DFT results

* hydroxylated wurtzite ZnO(0001), with 5.6 bridging OH per nm², surface Zn atom (bonded to 5 O; 1.2 Å below the adsorbate-free surface's top heavy atom; one of 2 alike) beside intact adsorbed iPrOH, coverage 0.92 per nm²: r2SCAN ΔSCF on r2SCAN+rVV10 geometries (remark: the slab has an unscreened polarization field; at best metastable, as a reacted form is lower; a bond of the surface opens) final-state component of the Zn 2p3/2 CLS (referenced to the substrate line) 0.33 eV